{"compound": "ZrHfC2", "space_group": "#123", "method": "r2SCAN", "remark": "doubtful: it includes the strain energy of another functional's geometry", "mixing energy relative to ZrC and HfC in the Fm-3m structure [meV per atom]": 3.072}